- WMo3S5Se3 (Cm), +1.5% biaxial strain in the (100) plane: GFN1-xTB (tight binding) E(ε) − E(0) 4.589 meV per atom, average in-plane normal stress (+ tensile, − compressive) 2.625 GPa
- Pb3HfNb2O9 (#65), +2% biaxial strain in the (100) plane, other dimensions held: PET-MAD-S 1.6 (machine-learned potential) E(ε) − E(0) 13.53 meV per atom, average in-plane normal stress (+ tensile, − compressive) 7.644 GPa